Computed values

## MgCdZn2Se4 (space group P3m1)
PET-OMat-S+D3(BJ) (machine-learned potential) results
average volume per atom: 24.9 Å³/atom

## Ca-Nb-Ir compound CaNb2Ir2 (space group I4/mmm)
r²SCAN-L results
average volume per atom: 20.8 Å³/atom

## NiIr3 (space group Pm-3m)
r²SCAN results
average volume per atom: 13.5 Å³/atom

## CdGa4Bi4Se (cadmium gallium bismuth selenide) (space group R3m)
HSE06 results
average volume per atom: 31.5 Å³/atom

## RbZnAuS2 (rubidium zinc gold sulfide) (space group Cmme)
HSE06 results
average volume per atom: 26.0 Å³/atom

## CuPt-ordered In0.5Ga0.5P (space group R3m)
GFN1-xTB (tight binding) results
average volume per atom: 24.1 Å³/atom

## Ga2BN2P (space group Imm2), under uniaxial strain of +1% in the [001] direction
PBEsol results
average volume per atom: 11.6 Å³/atom

## Bi3AsSe6 (space group R3m)
rVV10 results
average volume per atom: 28.4 Å³/atom